First-principles data

wurtzite GaN in P6_3mc, Mn(i) diffusion, path: the lowest for long-range travel within one plane, charge +2
functional: HSE06
remark: a rival form or path lies close; the supercell may bias an open shell's anisotropy; not checked against measurements
dE_m/dε for in-plane biaxial strain, (001) plane (ε > 0 in tension): 77 meV/%
smallest signed change in migration barrier per unit tensile strain over all orientations, uniaxial stress along [100]: 24 meV/%
largest (most positive) strain coefficient of the migration energy among orientations, under uniaxial tension along [100]: 30 meV/%

monoclinic HfZrO4 in Pc, Cr(i) diffusion, an ordered alloy, path: the lowest for long-range travel along one line, charge +3
functional: r2SCAN
remark: a rival form or path lies close; the supercell may bias an open shell's anisotropy; not checked against measurements
dE_m/dε for in-plane biaxial strain, (001) plane (ε > 0 in tension): 81 meV/%
strain derivative of the migration barrier for uniaxial stress along [100] (tensile strain positive): 57 meV/%

monoclinic HfO2, interstitial vanadium diffusion, path: the lowest for long-range travel along one line, charge +2
functional: r2SCAN
remark: a rival form or path lies close; the supercell may bias an open shell's anisotropy; not checked against measurements
dE_m/dε for in-plane biaxial strain, (001) plane (ε > 0 in tension): -132 meV/%
strain derivative of the migration barrier for uniaxial stress along [100] (tensile strain positive): -116 meV/%

4H-SiC, N(i) diffusion, path: the lowest for long-range travel within one plane, charge 0
functional: r2SCAN
remark: a rival form or path lies close; the supercell may bias an open shell's anisotropy; not checked against measurements
dE_m/dε for in-plane biaxial strain, (001) plane (ε > 0 in tension): -48 meV/%
smallest signed change in migration barrier per unit tensile strain over all orientations, uniaxial stress along [100]: -84 meV/%
largest (most positive) strain coefficient of the migration energy among orientations, under uniaxial tension along [100]: 108 meV/%

monoclinic ZrO2 in P21/c, Mn migration by the interstitial mechanism, path: the lowest for long-range travel along one line, charge +3
functional: r2SCAN
remark: a rival form or path lies close; the supercell may bias an open shell's anisotropy; not checked against measurements
dE_m/dε for in-plane biaxial strain, (001) plane (ε > 0 in tension): 14 meV/%
strain derivative of the migration barrier for uniaxial stress along [100] (tensile strain positive): 47 meV/%

wurtzite ZnO in P63mc, Co migration by the interstitial mechanism, path: the lowest for long-range travel within one plane, charge +2
functional: HSE06
remark: a rival form or path lies close; the supercell may bias an open shell's anisotropy; a doubtful electronic state; not checked against measurements
dE_m/dε for in-plane biaxial strain, (001) plane (ε > 0 in tension): -10 meV/%
smallest signed change in migration barrier per unit tensile strain over all orientations, uniaxial stress along [100]: -15 meV/%
largest (most positive) strain coefficient of the migration energy among orientations, under uniaxial tension along [100]: 13 meV/%

Si2N2O in Cmc21, Ti migration by the interstitial mechanism, path: the lowest for long-range travel along one line, charge +2
functional: r2SCAN
remark: a rival form or path lies close; the supercell may bias an open shell's anisotropy; not checked against measurements
dE_m/dε for in-plane biaxial strain, (001) plane (ε > 0 in tension): -116 meV/%
strain derivative of the migration barrier for uniaxial stress along [100] (tensile strain positive): 4 meV/%

bixbyite In2O3 in Ia-3, migration of the Fe(In)–V(In) pair, path: the lowest for long-range travel, charge -3
functional: r2SCAN
remark: a rival form or path lies close; the supercell may bias an open shell's anisotropy; not checked against measurements
strain derivative of the migration barrier for biaxial strain in the (001) plane (tensile positive), minimum over orientations: -56 meV/%
highest slope of migration energy vs. tensile biaxial strain in the (001) plane among hop orientations: 92 meV/%
smallest signed change in migration barrier per unit tensile strain over all orientations, uniaxial stress along [110]: -43 meV/%
largest (most positive) strain coefficient of the migration energy among orientations, under uniaxial tension along [110]: 95 meV/%

low quartz (SiO2), Cr(i) diffusion, path: the lowest for long-range travel along one line, charge 0
functional: HSE06
remark: a rival form or path lies close; the supercell may bias an open shell's anisotropy; not checked against measurements
dE_m/dε for in-plane biaxial strain, (001) plane (ε > 0 in tension): -19 meV/%
smallest signed change in migration barrier per unit tensile strain over all orientations, uniaxial stress along [100]: -11 meV/%
largest (most positive) strain coefficient of the migration energy among orientations, under uniaxial tension along [100]: -6 meV/%

MgO in Fm-3m, C migration by the vacancy mechanism, path: the lowest for long-range travel, on O's site, paired with a vacancy of O, charge 0
functional: HSE06
remark: a change of spin could lower the barrier; the supercell may bias an open shell's anisotropy; not checked against measurements
strain derivative of the migration barrier for biaxial strain in the (001) plane (tensile positive), minimum over orientations: -181 meV/%
highest slope of migration energy vs. tensile biaxial strain in the (001) plane among hop orientations: -99 meV/%
smallest signed change in migration barrier per unit tensile strain over all orientations, uniaxial stress along [110]: -146 meV/%
largest (most positive) strain coefficient of the migration energy among orientations, under uniaxial tension along [110]: -19 meV/%

β-Si3N4 in P63/m, Cr migration by the interstitial mechanism, path: the lowest for long-range travel along one line, charge +1
functional: HSE06
remark: the supercell may bias an open shell's anisotropy; not checked against measurements
dE_m/dε for in-plane biaxial strain, (001) plane (ε > 0 in tension): -10 meV/%
strain derivative of the migration barrier for uniaxial stress along [100] (tensile strain positive): -3 meV/%

alpha-Al2O3 in R-3c, Co(i) diffusion, path: the lowest for long-range travel within one plane, charge +1
functional: HSE06
remark: the supercell may bias an open shell's anisotropy; not checked against measurements
dE_m/dε for in-plane biaxial strain, (001) plane (ε > 0 in tension): -72 meV/%
smallest signed change in migration barrier per unit tensile strain over all orientations, uniaxial stress along [100]: -81 meV/%
largest (most positive) strain coefficient of the migration energy among orientations, under uniaxial tension along [100]: 13 meV/%